LAK on r²SCAN geometries run on amorphous 4:2:3 indium-gallium-zinc oxide, hydroxyl's O at interstitial H (charge -1; with two electrons trapped on metals) (remark: such values missed their lab check; a learned potential made the glass; most sites may ionize in a larger cell; some sites include a lasting rearrangement of the glass; most sites are probably less stable than at charge +1) finished: size of the quadrupole coupling C_Q of ¹⁷O (mean over the 6 sites where it's bonded to 2 In and 1 Zn) = 5.60 MHz
LAK on r²SCAN geometries run on non-crystalline Ga-Zn oxide of metal composition Ga:Zn = 5:1, O atom (of those within 4 Å) whose 1s level changes most at an O vacancy (charge +2) (remark: such values missed their lab check; a learned potential made the glass; some sites include a lasting rearrangement of the glass) finished: size of the quadrupole coupling C_Q of ¹⁷O (mean over 35 sites) = 5.05 MHz, size of the quadrupole coupling C_Q of ¹⁷O (lowest of 35 sites) = 2.30 MHz, size of the quadrupole coupling C_Q of ¹⁷O (highest of 35 sites) = 7.04 MHz, scatter (1σ) of the size of the quadrupole coupling C_Q of ¹⁷O (over 35 sites) = 1.29 MHz, size of the quadrupole coupling C_Q of ¹⁷O (mean over the 6 sites where it's bonded to 2 Ga and 1 Zn) = 5.19 MHz, size of the quadrupole coupling C_Q of ¹⁷O (mean over the 20 sites where it's bonded to 3 Ga) = 5.78 MHz
LAK on r²SCAN geometries run on non-crystalline In-Zn oxide of metal composition In:Zn = 5:1, O atom (of those within 4 Å) whose 1s level changes most at an O vacancy (charge +2) (remark: such values missed their lab check; a learned potential made the glass; some sites aren't minima in HSE06; some sites include a lasting rearrangement of the glass) finished: size of the quadrupole coupling C_Q of ¹⁷O (mean over the 8 sites where it's bonded to 3 In and 1 Zn) = 2.41 MHz, size of the quadrupole coupling C_Q of ¹⁷O (mean over the 13 sites where it's bonded to 4 In) = 2.53 MHz
r²SCAN run on non-crystalline InGaZnO₄ formed by cooling at 3 kelvin per picosecond, hydroxyl's O at interstitial H (charge +1) (remark: such values missed their lab check; a learned potential made the glass; some sites include a lasting rearrangement of the glass) finished: size of the quadrupole coupling C_Q of ¹⁷O (mean over 33 sites) = 5.36 MHz, size of the quadrupole coupling C_Q of ¹⁷O (lowest of 33 sites) = 2.76 MHz, size of the quadrupole coupling C_Q of ¹⁷O (highest of 33 sites) = 7.41 MHz, scatter (1σ) of the size of the quadrupole coupling C_Q of ¹⁷O (over 33 sites) = 1.12 MHz, size of the quadrupole coupling C_Q of ¹⁷O (mean over the 3 sites where it's bonded to 2 In) = 5.97 MHz, size of the quadrupole coupling C_Q of ¹⁷O (mean over the 5 sites where it's bonded to 2 In and 1 Zn) = 5.63 MHz
HSE06 on r²SCAN geometries run on amorphous In-Zn oxide (In:Zn = 1:3), O atom (of those within 4 Å) whose 1s level changes most at an O vacancy (charge 0) (remark: such values missed their lab check; a learned potential made the glass; most sites may ionize in a larger cell; some sites aren't minima in HSE06; some sites include a lasting rearrangement of the glass) finished: size of the quadrupole coupling C_Q of ¹⁷O (mean over the 11 sites where it's bonded to 1 In and 3 Zn) = 2.46 MHz, size of the quadrupole coupling C_Q of ¹⁷O (mean over the 7 sites where it's bonded to 4 Zn) = 2.38 MHz
LAK on r²SCAN geometries run on amorphous 2:1:3 indium-gallium-zinc oxide, O atom (of those within 4 Å) whose 1s level changes most at an O vacancy holding one H (charge +1) (remark: such values missed their lab check; a learned potential made the glass; some sites include a lasting rearrangement of the glass) finished: size of the quadrupole coupling C_Q of ¹⁷O (mean over 21 sites) = 2.62 MHz, size of the quadrupole coupling C_Q of ¹⁷O (lowest of 21 sites) = 0.80 MHz, size of the quadrupole coupling C_Q of ¹⁷O (highest of 21 sites) = 5.25 MHz, scatter (1σ) of the size of the quadrupole coupling C_Q of ¹⁷O (over 21 sites) = 1.25 MHz
HSE06 on r²SCAN geometries run on amorphous 4:1:1 indium-gallium-zinc oxide, O atom (of those within 4 Å) whose 1s level changes most at an O vacancy (charge +2) (remark: such values missed their lab check; a learned potential made the glass; some sites include a lasting rearrangement of the glass) finished: size of the quadrupole coupling C_Q of ¹⁷O (mean over 31 sites) = 3.86 MHz, size of the quadrupole coupling C_Q of ¹⁷O (lowest of 31 sites) = 1.06 MHz, size of the quadrupole coupling C_Q of ¹⁷O (highest of 31 sites) = 6.64 MHz, scatter (1σ) of the size of the quadrupole coupling C_Q of ¹⁷O (over 31 sites) = 1.59 MHz, size of the quadrupole coupling C_Q of ¹⁷O (mean over the 5 sites where it's bonded to 2 In and 1 Ga) = 5.41 MHz, size of the quadrupole coupling C_Q of ¹⁷O (mean over the 4 sites where it's bonded to 2 In, 1 Ga and 1 Zn) = 2.99 MHz
HSE06 on r²SCAN geometries run on non-crystalline In-Ga oxide of metal composition In:Ga = 1:1, O atom (of those within 4 Å) whose 1s level changes most at an O vacancy (charge 0) (remark: such values missed their lab check; a learned potential made the glass; some sites may ionize in a larger cell; some sites aren't minima in HSE06; some sites include a lasting rearrangement of the glass) finished: size of the quadrupole coupling C_Q of ¹⁷O (mean over 32 sites) = 4.75 MHz, size of the quadrupole coupling C_Q of ¹⁷O (lowest of 32 sites) = 1.62 MHz, size of the quadrupole coupling C_Q of ¹⁷O (highest of 32 sites) = 7.02 MHz, scatter (1σ) of the size of the quadrupole coupling C_Q of ¹⁷O (over 32 sites) = 1.45 MHz, size of the quadrupole coupling C_Q of ¹⁷O (mean over the 5 sites where it's bonded to 3 Ga) = 5.96 MHz, size of the quadrupole coupling C_Q of ¹⁷O (mean over the 11 sites where it's bonded to 2 In and 1 Ga) = 5.31 MHz
LAK on r²SCAN geometries run on amorphous 5:1:6 indium-gallium-zinc oxide, O atom (of those within 4 Å) whose 1s level changes most at interstitial H (charge -1) (remark: such values missed their lab check; a learned potential made the glass; some sites include a lasting rearrangement of the glass; most sites probably have a lower form) finished: size of the quadrupole coupling C_Q of ¹⁷O (mean over 28 sites) = 3.00 MHz, size of the quadrupole coupling C_Q of ¹⁷O (lowest of 28 sites) = 1.14 MHz, size of the quadrupole coupling C_Q of ¹⁷O (highest of 28 sites) = 5.09 MHz, scatter (1σ) of the size of the quadrupole coupling C_Q of ¹⁷O (over 28 sites) = 1.08 MHz, size of the quadrupole coupling C_Q of ¹⁷O (mean over the 5 sites where it's bonded to 1 In and 3 Zn) = 2.42 MHz
LAK on r²SCAN geometries run on non-crystalline Ga-Zn oxide of metal composition Ga:Zn = 1:1, O atom (of those within 4 Å) whose 1s level changes most at an O vacancy holding one H (charge -1; with two electrons trapped on metals) (remark: such values missed their lab check; a learned potential made the glass; some sites may ionize in a larger cell; some sites aren't minima in HSE06; some sites include a lasting rearrangement of the glass) finished: size of the quadrupole coupling C_Q of ¹⁷O (mean over the 3 sites where it's bonded to 3 Ga) = 4.67 MHz, size of the quadrupole coupling C_Q of ¹⁷O (mean over the 7 sites where it's bonded to 1 Ga and 2 Zn) = 4.42 MHz
HSE06 on r²SCAN geometries run on non-crystalline In-Ga oxide of metal composition In:Ga = 2:1, O atom (of those within 4 Å) whose 1s level changes most at an O vacancy (charge +2) (remark: such values missed their lab check; a learned potential made the glass; some sites aren't minima in HSE06; some sites include a lasting rearrangement of the glass) finished: size of the quadrupole coupling C_Q of ¹⁷O (mean over the 5 sites where it's bonded to 3 In) = 5.54 MHz, size of the quadrupole coupling C_Q of ¹⁷O (mean over the 6 sites where it's bonded to 3 In and 1 Ga) = 3.39 MHz, size of the quadrupole coupling C_Q of ¹⁷O (mean over the 4 sites where it's bonded to 1 In and 2 Ga) = 5.87 MHz
r²SCAN run on amorphous 1:3:2 indium-gallium-zinc oxide, hydroxyl's O at interstitial H (charge -1; with two electrons trapped on metals) (remark: such values missed their lab check; a learned potential made the glass; some sites may ionize in a larger cell; some sites include a lasting rearrangement of the glass; most sites are probably less stable than at charge +1) finished: size of the quadrupole coupling C_Q of ¹⁷O (mean over the 4 sites where it's bonded to 1 In and 1 Zn) = 6.14 MHz